Compound, Symmetry, Case, Functional, Remark, IP [eV], measured
RbTlO, C2/m, "(110) surface, 10.6 Å film", hybrid DFT (HSE06), -, 3.23, -
(100)-oriented Ag2ClBr surface, Fmm2, d_slab = 16.8 Å, DFT (r2SCAN), -, 6.43, -
(100)-oriented Ga2Al3Sb5 surface, I-4m2, d_slab = 8.7 Å, DFT (r2SCAN), -, 4.97, -
(001)-oriented CaPb4S5 surface, Immm, d_slab = 10.4 Å, LAK, -, 4.53, -
YGaI4, C2/m, "sheet, 3 ML", r2SCAN+rVV10, -, 5.37, -
Pb4SnS3Se2, Imm2, "(010) surface, 11.9 Å film", HISS+SOC, -, 4.81, -
Cd3ZnS3Se, Cm, "(010) surface, 6.1 Å film", hybrid DFT (HSE06), -, 6.60, -
(110)-oriented Zr2Ni2GaSb surface, I-42d, d_slab = 4.2 Å, hybrid DFT (HSE06), -, 3.83, -
Al3AsSb2, P63mc, "(10-10) surface, 11.0 Å film", HSEsol, -, 5.23, -
(11-20)-oriented KNCO surface, R3m, d_slab = 12.5 Å, hybrid DFT (HSE06), -, 6.54, -
(001)-oriented scheelite-type SrCrO4 surface, -, d_slab = 12.3 Å, r2SCAN+rVV10, -, 7.29, -
(100)-oriented AcHO2 surface, P21/m, d_slab = 8.7 Å, DFT (r2SCAN), -, 4.62, -
(100)-oriented Cs2SnCl4Br2 surface, I4/mmm, d_slab = 7.5 Å, hybrid DFT (HSE06), -, 7.75, -
KBaHgSb, F-43m, "(110) surface, 14.4 Å film", DFT (PBEsol), -, 3.06, -
(100)-oriented Tl2ZnF4 surface, I4/mmm, d_slab = 10.3 Å, r2SCAN+SOC, -, 6.34, -
(10-10)-oriented Ca2Pd surface, P-62m, d_slab = 6.8 Å, DFT-LDA, -, 1.84, -
AgAlSe2, R-3m, "(11-20) surface, 5.6 Å film", hybrid DFT (HSE06), -, 6.19, -
(11-20)-oriented KOsF6 surface, R-3, d_slab = 7.5 Å, DFT (PBEsol), -, 7.10, -
(010)-oriented Ba4SiCl4 surface, C2/m, d_slab = 9.3 Å, MS1, -, 2.30, -
(11-20)-oriented NiCuF6 surface, R-3, d_slab = 4.9 Å, HSEsol, doubtful: this k-mesh is coarse for a metal, 11.23, -
(100)-oriented HgSe surface, Pmn21, d_slab = 15.8 Å, mTASK, -, 5.09, HgSe (F-43m): ionisation energy 5.8 eV (photoelectric threshold)
AuTlBr4, C2/m, "sheet, 1 layer", DFT-LDA, -, 6.43, -
(101)-oriented La2Hf2O5Se2 surface, I4/mmm, d_slab = 12.0 Å, N12, -, 3.78, -
(100)-oriented Cs2PdS2 surface, Cmc21, d_slab = 3.7 Å, r2SCAN+D3(BJ), -, 3.38, -